Calculated properties

Compound	Symmetry	System	Functional	Remark	Result	observed
cubic WSi2	No. 225	-	DFT-r2SCAN	doubtful: it includes the strain energy of another functional's geometry	ΔEf 0.60 eV/atom	WSi2 (I4/mmm): formation enthalpy = -22.2 kcal/mol (298 K, listed as formation energy)
H4MgO2Cl2	C2/m	-	DFT-PBEsol	-	Voigt–Reuss–Hill shear modulus 10.21 GPa; VRH Young's modulus 26.59 GPa; polycrystalline Poisson's ratio ν (Hill average) 0.302; longitudinal sound velocity vl (polycrystalline) 4.296 km s⁻¹; aggregate shear-wave velocity VS 2.286 km s⁻¹	-
hexagonal PdCo2RuGe2	No. 187	at 10 gigapascals	DFT-PBEsol	-	mean density of states in a window of roughly ±0.2 eV centred on EF 1.065 states/eV per atom; spin polarization near the Fermi level -29.44 %; maximum atom-resolved spin moment 0.630 Bohr magnetons	-
trigonal ordered Al0.5Ga0.5N	No. 156	-	rSCAN	-	calculated band gap Eg 3.39 eV	-